r²SCAN gives an In atom (bonded to 5 O; 3.96 Å from the defect) at an O vacancy (charge +2; the missing O was bonded to 1 In and 3 Zn; nearest metals In at 2.3 Å, Zn at 2.4 Å, Zn at 2.5 Å, Zn at 2.7 Å and Zn at 3.3 Å) in In-Zn-O in the amorphous phase (In:Zn at. ratio 1:2) (remark: such values missed their lab check, which had only other elements; a learned potential made the glass) a ¹¹⁵In NQCC (C_Q) of 207 MHz and an electric-field-gradient (EFG) asymmetry η of 0.79.
r2SCAN-D4//ωB97X-D3(BJ) predicts that the gas-phase dissociative ionization e⁻ + Hf(tBu)(OMe)3 → Hf(tBu)(OMe)2⁺ + OCH3 + 2 e⁻ (remark: not checked against measurements) has a thermochemical threshold E_th(0 K) of 10.58 eV.
PBE0-D3(BJ) gives the gas-phase reaction ZnFCl → ZnF + Cl a reaction enthalpy for bond cleavage at 298 K of 420.8 kJ mol⁻¹ and a molar reaction entropy Δ_rS_m at 298 K and 1 bar of 129 J/(mol K).
RPBE//r2SCAN+rVV10 gives the reaction O-Si(OEt)3* + H2O → O-Si(OH)(OEt)2* + EtOH (co-reactant's ligand exchange; following O-H* + Si(OEt)4 → O-Si(OEt)3* + EtOH; the grafted Si is bonded to one O of the surface) on amorphous SiO2 with 4.1 OH per nm² (1.45 nm² cell) (remark: r2SCAN+rVV10 missed its lab check on barriers; a higher saddle may lie on the way; a lower path may exist; one patch of a glass that a learned potential made) an activation barrier relative to the adsorbed state of 1.15 eV, a transition-state energy relative to the separated reactants of 1.11 eV and a reverse activation barrier measured from the adsorbed final state of 1.13 eV.